Simulation summary

Compound & Symmetry & Case & Theory & Remark & Result \\
\hline
cubic MnFe$_{5}$ & F$\bar{4}$3m, cubic & (100) surface plane & r2SCAN & - & surface energy 2.28 J/m² \\
hexagonal MoNiP & P$\bar{6}$2m, hexagonal & - & r2SCAN & - & formation energy -0.58 eV per atom \\
NiAs-type VTe & - & - & r2SCAN+rVV10 & - & net magnetic moment 0.00 μB per atom \\
orthorhombic CuMnSBr & Pmn2$_{1}$, orthorhombic & - & r2SCAN+U+rVV10 & - & density 4.31 g/cm³; energy above competing phases 115 meV/atom \\
rhombohedral HfTa$_{2}$C$_{2}$ & R$\bar{3}$m, rhombohedral & without spin polarization & r2SCAN & - & volume 13.3 Å³ per atom \\
GaSnF7 & C2221 & - & r2SCAN+U+rVV10 & - & formation energy -2.75 eV per atom \\
trigonal Ti$_{5}$Mn$_{4}$ & P$\bar{3}$m1, trigonal & - & r2SCAN & the magnetic order is undecided & largest atomic moment 3.15 μB; magnetisation 0.29 T; size of the spin polarisation at Fermi level 70 %; lead of parallel spins over the best other order -78 meV per magnetic atom \\
monoclinic Zr$_{2}$W$_{3}$B$_{3}$ & P2/m, monoclinic & - & r2SCAN & - & net magnetic moment 0.00 μB per atom \\
triclinic BaV$_{6}$O$_{16}$ & P$\bar{1}$, triclinic & - & r2SCAN+U & - & theoretical band gap 2.03 eV \\
CaBiFeO4 & Pnma & - & r2SCAN+U & - & volume 15.2 Å³ per atom \\
monoclinic YAlSiO$_{5}$ & P2$_{1}$/c, monoclinic & - & r2SCAN & - & density 3.47 g/cm³; cohesive energy 6.75 eV/atom \\
rhombohedral KNaBa$_{2}$S$_{3}$ & R3m, rhombohedral & - & AFQMC on cohesion (against r2SCAN+rVV10) & - & correction by AFQMC to the cohesive energy -0.16 eV per atom \\